{"compound": "Ba2SrSn3O9 (barium strontium tin oxide)", "space_group": "P4/mmm", "system": "vanadium at the Sn position (site 1 of 2), 1 of 6 replaced", "method": "LAK", "maximum local spin moment [Bohr magnetons]": 0.976}
{"compound": "Cr2GaC MAX phase (10-10) surface", "system": "12.3 Å slab", "method": "DFT (PBEsol)", "remark": "doubtful: differences from other cells or methods may come from unequal k-meshes, smearings or other settings", "maximum local spin moment [Bohr magnetons]": 1.877}
{"compound": "Na2MnCl4 (sodium manganese chloride)", "space_group": "Pbam", "method": "HSE06 hybrid DFT", "maximum local spin moment [Bohr magnetons]": 4.489}
{"compound": "VW2NbS8 (vanadium tungsten niobium sulfide)", "space_group": "Pmm2", "system": "As at the S position (next to 2 Nb and 1 W), dopant: As, 12.5%", "method": "PBE+D3(BJ)", "remark": "doubtful", "maximum local spin moment [Bohr magnetons]": 0.001}